1. Pbcn W2C(101) on Cmcm CaPtO3(010): r²SCAN+rVV10 (remark: this method failed a lab check: work of separation) work of interfacial separation 5.36 J/m²
2. SrTiO₃(100) (Pm3̄m) covered by LaCuO₂(011̄2) (R3̄m): r²SCAN+rVV10 work of interfacial separation 1.74 J/m², d_min (film–substrate) 1.90 Å, interfacial dipole shift -1.02 eV
3. Bi(0001)–ZrO2-terminated BaZrO₃(001) (cubic perovskite structure) interface: r²SCAN+rVV10 (remark: this method failed a lab check: a work of adhesion's change between two substrates) work of separation (WoS) 0.400 J/m², work of adhesion W_ad (at most 2γ_metal) 0.403 J/m², Young–Dupré contact angle 72.7 °
4. AlAs(110) (F4̄3m) covered by Zr(0001) (P6₃/mmc): r²SCAN+rVV10 (remark: this method failed a lab check: work of separation) work of interfacial separation 2.57 J/m²
5. I4/mmm Pt2Si(112) on I-42m Cu2HgGeS4(001): r²SCAN+rVV10 (remark: this method failed a lab check: work of separation) work of interfacial separation 0.848 J/m²
6. WSe₂(0001) (P6₃/mmc) covered by MgAl₂Se₄(0001) (R3̄m), coincidence cell 2: r²SCAN+rVV10 work of interfacial separation 0.257 J/m², d_min (film–substrate) 3.63 Å, interfacial dipole shift -0.0752 eV
7. CeO₂(111) (Fm3̄m) covered by RbLuS₂(0001) (R3̄m): r²SCAN+rVV10 work of interfacial separation 0.451 J/m², d_min (film–substrate) 3.23 Å, interfacial dipole shift -3.21 eV
8. Na(100) (Im3̄m) covered by K(100) (Im3̄m): r²SCAN+rVV10 work of interfacial separation 0.280 J/m², d_min (film–substrate) 3.62 Å, ΔΦ (K relative to Na) -0.460 eV
9. Hf₂S(0001) (P6₃/mmc) covered by Sn(110) (I4₁/amd), coincidence cell 3: r²SCAN+rVV10 work of interfacial separation 2.77 J/m², d_min (film–substrate) 2.86 Å, ΔΦ (Sn relative to Hf₂S) 0.0603 eV
10. CuGaSe₂(103) (I4̄2d) covered by Cu₂ZnGeSe₄(103) (I4̄2m), coincidence cell 2: r²SCAN+rVV10 work of interfacial separation 1.36 J/m², d_min (film–substrate) 2.36 Å, interfacial dipole shift -0.515 eV
11. ThO₂(111) (Fm3̄m) covered by Au(111) (Fm3̄m): r²SCAN+rVV10 (remark: this method failed a lab check: work of separation) work of interfacial separation 0.832 J/m²
12. InBi(001) (P4/nmm) covered by NiSi₂(110) (Fm3̄m): r²SCAN+rVV10 work of interfacial separation 0.581 J/m², d_min (film–substrate) 2.74 Å, ΔΦ (NiSi₂ relative to InBi) 0.195 eV
13. P63/mmc WS2(0001) on Fm-3m GeTe(111): r²SCAN+rVV10 work of interfacial separation 0.305 J/m², d_min (film–substrate) 3.06 Å, interfacial dipole shift -0.000931 eV
14. Im-3m Nb(100) on I4/m Hf5Te4(110): r²SCAN+rVV10 work of interfacial separation 2.12 J/m², d_min (film–substrate) 2.72 Å, ΔΦ (Nb relative to Hf₅Te₄) 0.107 eV
15. SnO₂(101) (P4₂/mnm) covered by BaMoO₄(101) (I4₁/a): r²SCAN+rVV10 work of interfacial separation 1.00 J/m², d_min (film–substrate) 2.09 Å, interfacial dipole shift -2.28 eV
16. CuAlTe₂(110) (I4̄2d) covered by LaGa₂(101̄1) (P6/mmm): r²SCAN+rVV10 (remark: this method failed a lab check: work of separation) work of interfacial separation 1.20 J/m²
17. ZnCl₂(010) (Pna2₁) covered by VTc(110) (Pm3̄m): r²SCAN+rVV10 (remark: this method failed a lab check: work of separation) work of interfacial separation 1.51 J/m²
18. GeAsSe(001) (Pnna) covered by K(100) (Im3̄m): r²SCAN+rVV10 (remark: this method failed a lab check: work of separation) work of interfacial separation 0.585 J/m²
19. TaAs₂(201̄) (C2/m) covered by Hf₂Ge(101) (I4/mcm), coincidence cell 2: r²SCAN+rVV10 work of interfacial separation 2.73 J/m², d_min (film–substrate) 2.53 Å, ΔΦ (Hf₂Ge relative to TaAs₂) -1.59 eV
20. HfC(100) (Fm3̄m) covered by MoB₂(011̄2) (R3̄m): r²SCAN+rVV10 work of interfacial separation 2.57 J/m², d_min (film–substrate) 1.64 Å, ΔΦ (MoB₂ relative to HfC) 0.274 eV
21. WSe₂(0001) (P6₃/mmc) covered by HfSiO₄(100) (I4₁/amd): r²SCAN+rVV10 work of interfacial separation 0.379 J/m², d_min (film–substrate) 3.04 Å, interfacial dipole shift 0.180 eV
22. Al₂O₃(100) (C2/m) covered by TiIr₃(110) (Pm3̄m): r²SCAN+rVV10 (remark: this method failed a lab check: work of separation) work of interfacial separation 1.30 J/m²
23. LiTaO₃(112̄0) (R3c) covered by ZnS(110) (F4̄3m): r²SCAN+rVV10 work of interfacial separation 1.19 J/m², d_min (film–substrate) 1.98 Å, interfacial dipole shift 0.0128 eV
24. SnO₂(100) (P4₂/mnm) covered by KZnF₃(110) (Pm3̄m): r²SCAN+rVV10 work of interfacial separation 1.55 J/m², d_min (film–substrate) 2.00 Å, interfacial dipole shift -0.847 eV
25. P212121 GeF2(101) on Pna21 BeSiN2(010): r²SCAN+rVV10 work of interfacial separation 1.87 J/m², d_min (film–substrate) 1.62 Å, interfacial dipole shift -0.376 eV
26. Cd(0001) (P6₃/mmc) covered by Sn(101) (I4₁/amd): r²SCAN+rVV10 work of interfacial separation 0.853 J/m², d_min (film–substrate) 3.00 Å, ΔΦ (Sn relative to Cd) 0.297 eV
27. Fm-3m LiCl(100) on I41/a CaZnF4(001): r²SCAN+rVV10 work of interfacial separation 0.907 J/m², d_min (film–substrate) 1.84 Å, interfacial dipole shift -0.404 eV
28. CaTe(100) (Fm3̄m) covered by La₄O₄Se₃(110) (Amm2): r²SCAN+rVV10 work of interfacial separation 0.671 J/m², d_min (film–substrate) 2.18 Å, interfacial dipole shift -0.194 eV
29. Pnma Co2Si(100) on Ccce AuSn4(001): r²SCAN+rVV10 work of interfacial separation 2.86 J/m², d_min (film–substrate) 2.46 Å, ΔΦ (Co₂Si relative to AuSn₄) -0.269 eV
30. Pt₅Se₄(102̄) (P2₁/c) covered by Ti₂AlC(0001) (P6₃/mmc), coincidence cell 3: r²SCAN+rVV10 work of interfacial separation 3.58 J/m², d_min (film–substrate) 2.43 Å, ΔΦ (Ti₂AlC relative to Pt₅Se₄) -0.473 eV
31. Ca₃AsN(110) (Pnma) covered by PtSe₂(0001) (P3̄m1): r²SCAN+rVV10 (remark: this method failed a lab check: work of separation) work of interfacial separation 0.823 J/m²
32. NaBr(100) (Fm3̄m) covered by Mg₂Sn(111) (Fm3̄m): r²SCAN+rVV10 work of interfacial separation 0.404 J/m², d_min (film–substrate) 2.75 Å, interfacial dipole shift 0.859 eV